Simulation summary

Q: What does DFT-PBEsol give for Ba$_{2}$Ag$_{2}$HfS$_{5}$ [C2/m, no. 12]?
A: The polycrystalline shear modulus in the Voigt-Reuss-Hill approximation is 29.33 GPa, the VRH-averaged elastic modulus E is 76.83 GPa, the ν$_{H}$ is 0.310, the longitudinal sound velocity v$_{l}$ (polycrystalline) is 4.206 km s⁻¹ and the polycrystalline shear wave velocity is 2.208 km s⁻¹.

Q: What does DFT-r2SCAN give for Ba$_{2}$SbBr [R$\bar{3}$m, no. 166] (in the Ba$_{2}$BiBr lattice)?
A: The calculated band gap is 1.3 eV.

Task: estimate the DFT-r2SCAN result for ordered Ti$_{3}$Mo$_{0.5}$W$_{0.5}$Fe$_{2}$ [I4/mmm, no. 139].
Answer: mean atomic volume 14 Å³/atom

Task: estimate the DFT-r2SCAN result for SrV$_{10}$O$_{15}$ [Cmce, no. 64] (uniaxially strained by +1% along [010]) (remark: doubtful; without LO-TO splitting).
Answer: highest Γ-point phonon frequency 617 cm-1

Task: estimate the PET-OMAD-S (machine-learned potential) result for AgPbSeF [P4/nmm] (-2% biaxial strain in the (001) plane).
Answer: mean atomic volume 19 Å³/atom

Q: What does HSE06+D3 give for C$_{34}$H$_{44}$ [P$\bar{1}$, no. 2]?
A: The calculated smallest valence-to-conduction band gap at the same k-point is 2.188 eV.

Task: estimate the DFT-PBEsol result for Zr$_{6}$InSi [P$\bar{6}$m2, no. 187].
Answer: enthalpy of formation -0.3 eV/atom

Task: estimate the PET-OMat-S (machine-learned potential) result for FeCoZn [P3m1] (remark: without LO-TO splitting).
Answer: highest Γ-point phonon frequency 273 cm-1

Task: estimate the vdW-DF-C09 result for CsTaBr$_{6}$ [C2/m, no. 12] (remark: doubtful: it relaxed to a cell whose proportions differ from the given one's by over 8%).
Answer: directionally averaged hole effective mass (harmonic mean) 0.733 m₀

Q: What does DFT-r2SCAN give for CdTiO$_{3}$ [Pnma, no. 62] (uniaxially strained by +1.6% along [001])?
A: The median optical transition energy E$_{med}$ is 5.478 eV, the energy difference ΔE with respect to the unstrained lattice is 2.116 meV atom⁻¹ and the uniaxial normal stress (compression negative) is 4.043 GPa.

Q: What does HSE12s give for Sc$_{2}$HfIn [P4/mmm, no. 123]?
A: The compression modulus is 78 GPa.

Task: estimate the optB88-vdW result for SiO$_{2}$ [I4$_{1}$/amd, no. 141].
Answer: directionally averaged hole effective mass (harmonic mean) 2.505 m₀